Simulation summary

## bare Ru(0001) surface, S atom (in F3S; bonded to 3 F, and to Ru of the surface) of reacted SF6 (split into F3S (on Ru) and 3 × F (on Ru)), adsorbate coverage of 0.99 per nm²
r2SCAN ΔSCF on r2SCAN+rVV10 geometries results
remark: its lab check passed, but had no case like this; other products may be lower
Fermi-referenced S 2p3/2 XPS binding energy calibrated to a single measured peak: 167.18 eV